Relaxed structures from a DFT study of interstitial Ta at the 90° Shockley partial in Si (Fd-3m)

They can include metastable forms and reference structures, such as a clean host or a free molecule. Learned potentials proposed many of the starting structures, and made any amorphous part.

The defect in the dipole's cell (Si576Ta, charge +1), relaxed in r2SCAN:
577
Lattice="18.8433 -18.9121 -0.0004 21.0148 18.9121 -0.0003 0 0 15.3992" pbc="T T T"
Si 16.481 -12.985 0.043
Si 23.089 -12.99 0.045
Si 18.692 -12.198 0.04
Si 25.261 -12.155 0.036
Si 14.185 -9.054 0.002
Si 9.702 -5.786 0.049
Si 30.608 5.821 0.017
Si 32.914 6.702 0.011
Si 26.248 9.061 -0.002
Si 28.486 9.862 0.028
Si 15.169 12.17 0.037
Si 21.754 12.209 0.042
Si 17.343 12.999 0.045
Si 21.016 -16.153 0.109
Si 16.596 -15.336 0.095
Si 11.928 -9.813 0.052
Si 7.472 -6.652 0.052
Si 9.696 -3.369 0.069
Si 31.783 -2.857 0.13
Si 5.069 -2.747 0.112
Si 8.649 2.898 0.129
Si 4.347 3.57 0.105
Ta 32.968 4.194 0.14
Si 23.968 12.999 0.05
Si 17.248 15.35 0.105
Si 23.873 15.358 0.097
Si 19.425 16.156 0.107
Si 37.957 -0.398 0.199
Si 2.486 0.403 0.2
Si 35.434 2.732 0.176
Si 4.743 -0.392 0.265
Si 35.697 0.386 0.279
Si 9.091 0.619 0.534
Si 31.344 -0.565 0.555
Si 29.069 -0.613 1.439
Si 11.361 0.628 1.423
Si 15.743 -0.397 1.687
Si 22.409 -0.387 1.749
Si 18.005 0.394 1.748
Si 24.671 0.402 1.69
Si 26.373 -5.922 1.841
Si 26.434 -3.583 1.801
Si 13.149 -3.474 1.822
Si 19.9 -3.541 1.823
Si 28.651 -2.896 1.787
Si 15.449 -2.742 1.816
Si 22.135 -2.736 1.812
Si 18.283 2.744 1.811
Si 24.954 2.749 1.819
Si 11.777 2.91 1.782
Si 27.248 3.494 1.843
Si 13.99 3.596 1.799
Si 20.518 3.55 1.822
Si 14.053 5.934 1.839
Si 15.305 -9.837 1.934
Si 21.951 -9.843 1.917
Si 28.522 -9.796 1.862
Si 17.536 -9.053 1.919
Si 24.147 -9.035 1.905
Si 30.739 -6.785 1.858
Si 17.562 -6.691 1.875
Si 24.167 -6.692 1.863
Si 13.085 -5.855 1.88
Si 19.795 -5.9 1.864
Si 20.627 5.909 1.863
Si 27.316 5.872 1.881
Si 16.257 6.704 1.862
Si 22.858 6.702 1.872
Si 9.688 6.8 1.858
Si 16.28 9.048 1.905
Si 22.894 9.064 1.917
Si 11.905 9.811 1.862
Si 25.125 9.85 1.929
Si 18.476 9.853 1.916
Si 17.711 -16.146 2.034
Si 19.906 -15.349 2.028
Si 13.146 -13.025 2.035
Si 19.795 -12.995 1.975
Si 15.355 -12.207 1.958
Si 21.991 -12.197 1.965
Si 10.797 -9.019 1.98
Si 10.825 -6.613 1.963
Si 32.916 -5.976 1.965
Si 6.316 -5.884 1.983
Si 32.858 -3.642 2.039
Si 6.245 -3.512 2.023
Si 34.998 -2.777 2.047
Si 8.466 -2.648 2.031
Si 32.055 2.67 2.039
Si 5.443 2.769 2.041
Si 7.571 3.662 2.042
Si 7.51 5.993 1.968
Si 29.569 6.636 1.968
Si 29.595 9.04 1.959
Si 18.442 12.207 1.965
Si 25.105 12.22 1.969
Si 20.64 12.999 1.973
Si 20.539 15.354 2.023
Si 22.734 16.151 2.03
Si 1.416 -0.402 2.118
Si 39.023 0.406 2.12
Si 34.417 3.531 2.147
Si 34.644 -0.433 2.221
Si 5.808 0.422 2.214
Si 8.088 -0.31 2.394
Si 32.391 0.342 2.415
Si 12.375 -0.305 3.417
Si 28.037 0.314 3.421
Si 25.745 -0.397 3.591
Si 14.668 0.405 3.587
Si 29.654 -3.746 3.735
Si 16.551 -3.54 3.747
Si 23.202 -3.53 3.741
Si 18.812 -2.752 3.744
Si 25.424 -2.74 3.717
Si 12.025 -2.647 3.739
Si 19.079 -0.4 3.68
Si 21.334 0.408 3.681
Si 14.997 2.748 3.715
Si 28.385 2.652 3.739
Si 21.6 2.759 3.745
Si 17.218 3.539 3.739
Si 10.775 3.758 3.733
Si 25.228 -9.823 3.835
Si 20.858 -9.048 3.837
Si 27.425 -9.048 3.79
Si 14.199 -6.668 3.809
Si 20.886 -6.69 3.794
Si 27.427 -6.727 3.77
Si 29.646 -6.051 3.772
Si 16.453 -5.903 3.794
Si 23.101 -5.886 3.783
Si 23.858 3.549 3.751
Si 17.321 5.896 3.782
Si 23.959 5.912 3.795
Si 10.781 6.063 3.771
Si 12.999 6.74 3.769
Si 19.535 6.699 3.792
Si 26.21 6.681 3.811
Si 13.002 9.061 3.789
Si 19.569 9.057 3.836
Si 15.197 9.837 3.834
Si 21.783 9.851 3.847
Si 16.465 -12.989 3.905
Si 23.088 -12.991 3.896
Si 18.681 -12.203 3.894
Si 25.26 -12.157 3.887
Si 11.93 -9.846 3.89
Si 18.644 -9.843 3.85
Si 14.171 -9.05 3.851
Si 7.472 -6.651 3.903
Si 9.702 -5.784 3.901
Si 9.696 -3.368 3.919
Si 30.72 3.374 3.88
Si 30.711 5.789 3.88
Si 32.935 6.667 3.902
Si 26.247 9.061 3.851
Si 28.485 9.864 3.884
Si 15.168 12.172 3.885
Si 21.754 12.21 3.892
Si 17.344 12.995 3.899
Si 23.968 12.999 3.9
Si 23.872 15.358 3.947
Si 21.017 -16.153 3.961
Si 16.585 -15.347 3.958
Si 31.779 -2.878 3.977
Si 5.068 -2.747 3.961
Si 8.649 2.898 3.979
Si 4.348 3.569 3.956
Si 17.25 15.345 3.964
Si 19.428 16.15 3.959
Si 4.742 -0.392 4.115
Si 37.967 -0.407 4.055
Si 2.485 0.402 4.051
Si 35.706 0.357 4.138
Si 35.409 2.706 4.1
Si 31.333 -0.597 4.382
Si 9.092 0.62 4.384
Si 29.061 -0.612 5.274
Si 11.361 0.628 5.272
Si 15.743 -0.396 5.537
Si 24.671 0.406 5.539
Si 26.434 -3.584 5.65
Si 28.65 -2.896 5.632
Si 22.41 -0.386 5.599
Si 18.004 0.395 5.599
Si 11.778 2.909 5.632
Si 13.991 3.596 5.649
Si 28.521 -9.798 5.712
Si 30.738 -6.789 5.708
Si 17.561 -6.691 5.724
Si 24.166 -6.692 5.713
Si 13.085 -5.854 5.728
Si 19.794 -5.9 5.714
Si 26.372 -5.922 5.69
Si 13.149 -3.473 5.672
Si 19.9 -3.541 5.673
Si 15.449 -2.742 5.666
Si 22.136 -2.735 5.662
Si 18.28 2.744 5.661
Si 24.966 2.751 5.664
Si 27.266 3.486 5.67
Si 20.514 3.55 5.673
Si 14.053 5.934 5.689
Si 20.623 5.909 5.714
Si 27.332 5.865 5.723
Si 16.257 6.704 5.711
Si 22.854 6.702 5.723
Si 9.688 6.798 5.708
Si 11.904 9.807 5.713
Si 13.091 -13.01 5.833
Si 19.793 -12.993 5.826
Si 15.32 -12.207 5.819
Si 21.99 -12.197 5.815
Si 15.297 -9.837 5.781
Si 21.951 -9.843 5.768
Si 17.529 -9.054 5.768
Si 10.809 -9.022 5.812
Si 24.146 -9.036 5.755
Si 10.826 -6.617 5.811
Si 32.915 -5.982 5.816
Si 6.315 -5.882 5.832
Si 7.511 5.992 5.817
Si 29.591 6.63 5.795
Si 16.279 9.048 5.754
Si 29.606 9.035 5.803
Si 22.893 9.064 5.767
Si 18.476 9.85 5.767
Si 25.123 9.851 5.779
Si 18.443 12.203 5.817
Si 25.104 12.221 5.819
Si 20.64 12.999 5.825
Si 17.712 -16.147 5.894
Si 19.906 -15.347 5.879
Si 32.854 -3.65 5.89
Si 6.245 -3.511 5.873
Si 34.987 -2.772 5.898
Si 8.466 -2.646 5.88
Si 31.948 2.649 5.864
Si 5.443 2.769 5.891
Si 34.157 3.533 5.924
Si 7.571 3.661 5.892
Si 20.539 15.354 5.878
Si 22.735 16.15 5.881
Si 1.418 -0.402 5.971
Si 39.025 0.406 5.975
Si 34.615 -0.429 6.081
Si 5.809 0.422 6.063
Si 8.088 -0.31 6.243
Si 32.338 0.317 6.248
Si 12.375 -0.305 7.267
Si 28.042 0.315 7.267
Si 25.749 -0.396 7.438
Si 14.668 0.405 7.437
Si 19.08 -0.4 7.53
Si 21.335 0.409 7.53
Si 27.424 -9.049 7.639
Si 20.886 -6.69 7.644
Si 27.426 -6.729 7.619
Si 29.645 -6.051 7.621
Si 16.453 -5.902 7.643
Si 23.1 -5.886 7.632
Si 29.651 -3.746 7.583
Si 16.552 -3.539 7.597
Si 23.202 -3.53 7.59
Si 18.813 -2.751 7.594
Si 25.424 -2.739 7.566
Si 12.026 -2.646 7.589
Si 14.996 2.749 7.566
Si 28.386 2.656 7.586
Si 21.602 2.76 7.592
Si 17.217 3.54 7.59
Si 23.861 3.55 7.593
Si 10.776 3.757 7.583
Si 17.32 5.897 7.632
Si 23.964 5.912 7.64
Si 10.781 6.062 7.621
Si 12.999 6.739 7.619
Si 19.533 6.698 7.644
Si 13.002 9.059 7.64
Si 23.088 -12.991 7.745
Si 18.674 -12.201 7.742
Si 25.26 -12.157 7.736
Si 11.927 -9.843 7.734
Si 18.641 -9.841 7.698
Si 25.228 -9.824 7.685
Si 14.168 -9.046 7.7
Si 20.856 -9.048 7.686
Si 7.473 -6.651 7.749
Si 14.199 -6.666 7.658
Si 9.703 -5.783 7.746
Si 30.714 3.382 7.747
Si 30.712 5.798 7.732
Si 26.217 6.681 7.651
Si 32.94 6.672 7.748
Si 19.568 9.056 7.687
Si 26.25 9.061 7.697
Si 15.198 9.834 7.684
Si 21.782 9.85 7.697
Si 28.488 9.863 7.724
Si 15.169 12.168 7.735
Si 21.754 12.209 7.743
Si 17.343 12.996 7.748
Si 21.015 -16.154 7.812
Si 16.557 -15.347 7.801
Si 16.457 -12.989 7.75
Si 9.696 -3.368 7.768
Si 31.777 -2.886 7.829
Si 5.068 -2.746 7.811
Si 35.36 2.755 7.841
Si 8.651 2.897 7.829
Si 4.347 3.569 7.806
Si 23.968 12.999 7.75
Si 17.245 15.347 7.811
Si 23.873 15.358 7.798
Si 19.42 16.157 7.808
Si 37.947 -0.397 7.903
Si 2.488 0.402 7.9
Si 4.744 -0.391 7.965
Si 35.688 0.397 7.973
Si 31.331 -0.609 8.237
Si 9.092 0.619 8.234
Si 29.06 -0.617 9.121
Si 11.361 0.627 9.123
Si 15.743 -0.396 9.387
Si 22.411 -0.386 9.448
Si 18.005 0.395 9.448
Si 24.673 0.406 9.386
Si 26.371 -5.924 9.539
Si 26.432 -3.586 9.499
Si 13.149 -3.473 9.522
Si 19.9 -3.541 9.522
Si 28.646 -2.899 9.482
Si 15.45 -2.741 9.515
Si 22.136 -2.735 9.511
Si 18.283 2.744 9.511
Si 24.961 2.751 9.511
Si 11.777 2.909 9.483
Si 20.518 3.55 9.522
Si 27.256 3.489 9.513
Si 13.991 3.596 9.5
Si 14.052 5.934 9.54
Si 15.296 -9.836 9.628
Si 21.949 -9.844 9.616
Si 28.522 -9.797 9.562
Si 17.528 -9.054 9.617
Si 24.145 -9.037 9.605
Si 30.738 -6.788 9.557
Si 17.561 -6.691 9.573
Si 24.165 -6.693 9.562
Si 13.085 -5.853 9.578
Si 19.794 -5.9 9.564
Si 20.626 5.908 9.562
Si 27.325 5.868 9.57
Si 29.58 6.643 9.636
Si 16.257 6.704 9.563
Si 22.857 6.701 9.57
Si 9.689 6.799 9.557
Si 16.279 9.049 9.606
Si 29.602 9.045 9.649
Si 22.894 9.063 9.616
Si 11.905 9.808 9.562
Si 25.125 9.849 9.627
Si 18.476 9.851 9.617
Si 17.7 -16.146 9.729
Si 19.897 -15.348 9.726
Si 13.088 -13.009 9.679
Si 19.792 -12.993 9.671
Si 15.318 -12.206 9.668
Si 21.989 -12.197 9.663
Si 10.807 -9.015 9.655
Si 10.825 -6.613 9.659
Si 32.917 -5.984 9.666
Si 6.316 -5.881 9.679
Si 32.858 -3.653 9.739
Si 6.246 -3.511 9.721
Si 34.987 -2.764 9.743
Si 8.468 -2.649 9.731
Si 31.945 2.656 9.71
Si 5.446 2.768 9.74
Si 34.161 3.533 9.735
Si 7.573 3.662 9.741
Si 7.511 5.993 9.667
Si 18.442 12.205 9.665
Si 25.105 12.22 9.668
Si 20.639 13 9.673
Si 20.538 15.356 9.723
Si 22.734 16.151 9.73
Si 1.417 -0.401 9.817
Si 39.024 0.407 9.816
Si 34.615 -0.418 9.917
Si 5.81 0.421 9.914
Si 8.089 -0.311 10.094
Si 32.334 0.322 10.099
Si 12.375 -0.305 11.117
Si 28.043 0.314 11.113
Si 25.749 -0.396 11.286
Si 14.668 0.405 11.287
Si 29.649 -3.749 11.432
Si 16.552 -3.539 11.446
Si 23.201 -3.53 11.439
Si 18.813 -2.751 11.443
Si 25.424 -2.74 11.415
Si 12.026 -2.647 11.439
Si 19.081 -0.4 11.38
Si 21.336 0.408 11.379
Si 14.997 2.748 11.416
Si 28.379 2.658 11.425
Si 21.603 2.758 11.443
Si 17.218 3.539 11.439
Si 23.863 3.549 11.443
Si 10.775 3.758 11.434
Si 18.642 -9.842 11.546
Si 25.228 -9.824 11.534
Si 14.168 -9.048 11.547
Si 20.857 -9.048 11.536
Si 27.424 -9.049 11.489
Si 14.198 -6.667 11.507
Si 20.886 -6.69 11.493
Si 27.426 -6.729 11.468
Si 29.645 -6.053 11.47
Si 16.453 -5.902 11.493
Si 23.1 -5.886 11.482
Si 17.322 5.896 11.482
Si 23.961 5.911 11.489
Si 10.781 6.063 11.471
Si 12.999 6.741 11.47
Si 19.536 6.699 11.493
Si 26.212 6.68 11.5
Si 13.002 9.062 11.49
Si 19.569 9.056 11.536
Si 26.248 9.06 11.547
Si 15.198 9.837 11.536
Si 21.783 9.851 11.546
Si 16.465 -12.988 11.593
Si 23.089 -12.991 11.593
Si 18.681 -12.201 11.59
Si 25.26 -12.157 11.585
Si 11.925 -9.838 11.576
Si 7.471 -6.646 11.598
Si 9.704 -5.788 11.598
Si 9.697 -3.371 11.62
Si 35.385 2.727 11.635
Si 30.695 3.41 11.569
Si 30.7 5.815 11.564
Si 32.922 6.68 11.58
Si 28.483 9.871 11.57
Si 15.169 12.172 11.588
Si 21.754 12.21 11.591
Si 17.343 12.999 11.596
Si 23.968 12.999 11.599
Si 23.873 15.358 11.646
Si 21.018 -16.153 11.655
Si 16.574 -15.344 11.653
Si 31.777 -2.893 11.676
Si 5.069 -2.748 11.661
Si 37.962 -0.401 11.748
Si 2.486 0.402 11.749
Si 8.65 2.897 11.679
Si 4.349 3.569 11.652
Si 17.246 15.351 11.656
Si 19.424 16.155 11.657
Si 4.743 -0.392 11.814
Si 35.701 0.377 11.816
Si 31.33 -0.618 12.084
Si 9.092 0.619 12.084
Si 29.059 -0.62 12.965
Si 11.361 0.628 12.972
Si 15.743 -0.396 13.237
Si 24.675 0.403 13.237
Si 26.43 -3.586 13.348
Si 28.645 -2.901 13.33
Si 22.412 -0.387 13.298
Si 18.005 0.394 13.298
Si 11.777 2.91 13.332
Si 13.991 3.596 13.349
Si 28.522 -9.795 13.412
Si 30.739 -6.783 13.408
Si 17.56 -6.692 13.423
Si 24.166 -6.693 13.412
Si 13.086 -5.855 13.427
Si 19.794 -5.901 13.414
Si 26.372 -5.924 13.389
Si 13.149 -3.473 13.372
Si 19.9 -3.541 13.372
Si 15.45 -2.742 13.365
Si 22.136 -2.736 13.361
Si 18.283 2.744 13.361
Si 24.962 2.749 13.364
Si 27.261 3.489 13.358
Si 20.518 3.55 13.372
Si 14.053 5.935 13.389
Si 20.626 5.909 13.413
Si 27.326 5.87 13.419
Si 16.258 6.704 13.412
Si 22.858 6.701 13.421
Si 9.688 6.8 13.408
Si 11.905 9.812 13.413
Si 13.109 -12.979 13.477
Si 19.798 -12.994 13.519
Si 15.341 -12.211 13.519
Si 21.993 -12.196 13.512
Si 15.298 -9.841 13.475
Si 21.951 -9.843 13.465
Si 17.531 -9.055 13.466
Si 10.805 -9.027 13.503
Si 24.147 -9.036 13.454
Si 10.829 -6.618 13.514
Si 32.918 -5.977 13.519
Si 6.316 -5.884 13.531
Si 31.892 2.613 13.482
Si 34.214 3.505 13.527
Si 7.51 5.993 13.517
Si 29.575 6.658 13.461
Si 16.28 9.048 13.455
Si 22.894 9.064 13.465
Si 29.596 9.052 13.494
Si 18.476 9.852 13.466
Si 25.125 9.85 13.477
Si 18.442 12.206 13.514
Si 25.105 12.22 13.518
Si 20.64 13 13.523
Si 17.717 -16.145 13.579
Si 19.91 -15.348 13.572
Si 32.857 -3.643 13.594
Si 6.246 -3.512 13.573
Si 34.991 -2.761 13.59
Si 8.466 -2.648 13.58
Si 5.442 2.769 13.589
Si 7.57 3.662 13.591
Si 20.539 15.355 13.574
Si 22.735 16.151 13.579
Si 1.418 -0.402 13.668
Si 39.026 0.407 13.668
Si 34.627 -0.41 13.768
Si 5.808 0.422 13.763
Si 8.088 -0.31 13.943
Si 32.341 0.323 13.935
Si 12.374 -0.305 14.967
Si 28.037 0.273 14.97
Si 25.739 -0.408 15.14
Si 14.668 0.405 15.137
Si 19.08 -0.401 15.229
Si 21.336 0.407 15.229
Si 27.427 -9.043 15.339
Si 20.885 -6.69 15.343
Si 27.431 -6.721 15.319
Si 29.651 -6.04 15.321
Si 16.454 -5.905 15.344
Si 23.099 -5.889 15.332
Si 29.658 -3.73 15.284
Si 16.551 -3.541 15.297
Si 23.198 -3.534 15.29
Si 18.813 -2.752 15.293
Si 25.419 -2.749 15.267
Si 12.025 -2.647 15.289
Si 28.312 2.615 15.303
Si 14.997 2.749 15.265
Si 21.603 2.759 15.292
Si 30.574 3.411 15.305
Si 17.218 3.539 15.289
Si 23.863 3.55 15.295
Si 10.775 3.758 15.283
Si 17.322 5.896 15.332
Si 23.964 5.912 15.341
Si 10.78 6.063 15.321
Si 12.999 6.74 15.319
Si 19.535 6.699 15.342
Si 13.002 9.061 15.339
Si 18.644 -9.84 15.397
Si 25.23 -9.82 15.384
Si 20.858 -9.048 15.386
Si 14.196 -6.667 15.358
Si 26.217 6.681 15.352
Si 19.569 9.057 15.386
Si 15.198 9.836 15.385
Si 21.783 9.85 15.396
